DFT results

compound  symmetry  system  functional  result
AlB₇N₈  P3m1  (0001)-plane biaxial strain: +1%  DFT (PBEsol)  atomic volume 6.5 A^3/atom
NaF₃  R3̄m  -  RPA@r²SCAN  enthalpy of formation -1.33 eV atom⁻¹